DFT results

r²SCAN+rVV10 predicts that the reaction C=C + NH3 → C(NH2)-CH of one molecule with one C=C bond in amorphous hydrogenated carbon (a-C:H) containing 36 at.% hydrogen (C96H54 model) (at one 1.34 Å bond picked as typical, with the attacked C bonded to 1 H and 2 C, and the double bond's other C to 3 C at angles of 117° and 126° to the bond, in the product) (remark: the glass is a bond-switching model) has a partial charge of the attacked carbon from Bader analysis of 0.44 e, a Bader charge of the other carbon atom of the double bond of 0.06 e, an AIM charge on the nitrogen atom from the reactant molecule of -1.20 e and a transferred-H Bader charge of -0.02 e.